Simulation summary

H–acac bond cleavage in adsorbed Hacac to give acac* and H* on the (111) face of Pt, Hacac: acetylacetone (enol), acac: acetylacetonate by harmonic transition-state theory on RPBE//rev-vdW-DF2 => log10 of the reverse rate coefficient in s⁻¹ per surface site at 300 °C, for unit coverages of the reacting species 12.7, log10 of the reactive sticking coefficient at 300 °C -12.5
Co (Fm-3m), Mn-Mn pair (Mn on Co's site), 108-site supercell, 4.98 Å apart, on lattice sites 4.97 Å apart, sharing 1 host neighbour, parallel moments by PBEsol on rescaled r2SCAN geometries (remark: the same calculation in r2SCAN missed its lab check on indium's pairs in Cu and Ag) => binding energy of the complex (positive if association is favoured) -0.001 eV
pristine (0001) facet of α-phase Al2O3, F atom (bonded to C, and to Al of the surface) of intact adsorbed octafluorocyclobutane, adsorption density 0.73 nm⁻² by HSE06 ΔSCF on r2SCAN+rVV10 geometries (remark: not checked against measurements; less sure, as electrons probably drifted into a level that the hole pulls down) => F 1s CLS vs. C-bonded F in gas-phase C4F8 0.21 eV
MgSiO3 glass, reaction Si-O + H2O → Si-OH + H-O of one molecule with one Si-O bond, at one 1.6 Å bond picked for a low transition state, with the attacked Si bonded to 4 O, and the leaving O to 1 Si and 3 Mg at angles of 116°, 118° and 139° to the bond, before the molecule comes by r2SCAN+rVV10 (remark: a learned potential made the glass) => Bader charge on the attacked Si atom 3.22 e, AIM charge on the departing oxygen atom -1.64 e
Ir (Fm-3m), free-standing 4 nm thick (111) film, 18 atomic layers, 300 K, current along [10-1] by RPBE on rescaled r2SCAN geometries (remark: not checked against measurements; a lower magnetic state may have been missed) => ballistic conductance per unit width for a Fermi level shift of -0.2 eV 89.2 G₀/nm, ballistic conductance per unit width for a Fermi level shift of -0.1 eV 89.4 G₀/nm, ballistic conductance per unit width for a Fermi level shift of +0.1 eV 88.5 G₀/nm, ballistic conductance per unit width for a Fermi level shift of +0.2 eV 89.3 G₀/nm
diamond (C), P_i center by DD-RSH-CAM (remark: a lower state may be missing; this method missed its lab check) => donor level (0/+) above Ev 1.76 eV, donor level (0/+) below Ec 3.79 eV, acceptor level (−/0) above Ev 4.27 eV, acceptor level (−/0) below Ec 1.29 eV
gas-phase oxygen transfer Rh(acac)(CO) + N2O → RhO(acac)(CO) + N2, acac: acetylacetonate by ωB97X-D3(BJ) => interatomic distance R(Rh-O) of the newly created bond in the first product 1.75 Å, Rh–O Mayer bond order in the first product (new bond) 1.55, first product's Hirshfeld charge on rhodium 0.39 e
amorphous phase of InGaZnO4 (3 K/ps quench), O atom (bonded to 2 In and 2 Ga at 1.94 to 2.31 Å), pristine, quenched model 1 by LAK on r2SCAN geometries (remark: such values missed their lab check; a learned potential made the glass) => NQCC C_Q for ¹⁷O 3.95 MHz
interstitial H near the interface of amorphous HfO2 on amorphous InGaZnO4, 1.3 Å into the amorphous HfO2 from interface 1, bonded to 1 O at charge +1, bonded to 2 Hf at charge -1 by DFT-HSE06 (remark: one site in one model; one charge is only metastable; includes a wider rearrangement of the stack; its depth differs with its charge; this method missed its lab check; includes rebonding) => configuration-coordinate difference ΔQ between the +1 and -1 charge states 30.7 amu^½ Å
La-substituted wurtzite AlN (8.33% cation-site substitution), (0001) epitaxial film, -1% biaxial strain, alloy modeled by one Al44La4N48 SQS, polarization reversal of 48 formula units along the lowest path found without constraints by HSE06 on r2SCAN+rVV10 geometries => calculated bandgap (at the transition state) 4.06 eV
amorphous SiO2 sandwiched between Ru(0001) electrodes with 1.1 additional O atoms/nm², Si atom (bonded to 4 O at 1.61 to 1.65 Å; 2.7 Å into the amorphous SiO2 from the electrode's outer plane) in a stack by LAK ΔSCF on r2SCAN geometries (remark: atoms' shifts narrowly missed their lab check; one small model of the interface; the oxide's binding energies are probably too high) => Si 2p binding energy relative to the Fermi level, calibrated to one measured line 102.17 eV
amorphous oxide with a metal composition of In:Ga:Zn = 10:1:1, In atom (neighbours O at 2.08, 2.14, 2.17, 2.21, 2.27 and 2.31 Å; nearest metal In at 3.21 Å; 4.69 Å from the defect) at an O vacancy (charge +1; the missing O was bonded to 4 In; nearest metals In at 2.2 Å, In at 2.2 Å, In at 2.3 Å, In at 2.3 Å and In at 3.4 Å) by LAK on r2SCAN geometries (remark: not checked against measurements; a learned potential made the glass; it may ionize in a larger cell; the isotropic part lacks core polarization; this form is never the stable one in HSE06) => A_iso(¹¹⁵In) 145 MHz, ¹¹⁵In A-tensor principal value (smallest by absolute value) 141 MHz, principal hyperfine parameter Aii of ¹¹⁵In (second largest in magnitude) 142 MHz, ¹¹⁵In hyperfine coupling tensor principal component (largest in magnitude) 151 MHz
amorphous oxide with a metal composition of In:Ga:Zn = 1:3:6, Zn atom (bonded to 4 O; 2.61 Å from the defect) at an O vacancy (charge +2; the missing O was bonded to 4 Zn; nearest metals Zn at 2.2 Å, Zn at 2.3 Å, Zn at 2.5 Å, Zn at 2.6 Å and Zn at 2.7 Å) by LAK on r2SCAN geometries (remark: such values missed their lab check; a learned potential made the glass) => ⁶⁷Zn NQCC (C_Q) 38.8 MHz
rhombohedral YOF (#166), Zr_Y center by DD-RSH-CAM => closest zirconium–oxygen distance, charge state +1 2.05 Å, Zr displacement from the ideal lattice site, charge state +1 0.13 Å, closest zirconium–oxygen distance, charge state 0 2.16 Å, Zr displacement from the ideal lattice site, charge state 0 0.10 Å, closest zirconium–oxygen distance, charge state -1 2.32 Å, Zr displacement from the ideal lattice site, charge state -1 0.05 Å
α-In2Se3 bilayer with outward-facing fourfold-coordinated sides along the AbBcA BaCcB → AbBcA CbAaC sliding path, biaxial strain of -1%, stacking sequence read from the bottom up, capital letters denote anions by optB86b-vdW (remark: not checked against measurements) => 2D elastic tensor component C11 of one layer 70.9 N/m, 2D elastic tensor component C12 of one layer 30.1 N/m
O–Si bond scission in adsorbed SiO on Mo(110) with an O precoverage of 10.7 × 10^14 cm⁻², periodic surface cell of 1.12 square nanometres by harmonic transition-state theory on rev-vdW-DF2 (remark: this method missed its lab check on clean surfaces' barriers; the layer has a lower arrangement that the search missed; the saddle has no imaginary mode on a rigid slab; the layer rearranges into a higher form than its reference, and a lower one may exist; any barrier to entering the layer is left out) => log10(sr) at 300 °C, with sr the reactive sticking coefficient without blocking by the layer 0.0